| Crystal | Symmetry | Functional | B_0 [GPa] |
|---|---|---|---|
| Sc4BiS2 (scandium bismuth sulfide) | No. 63 | r2SCAN | 88 |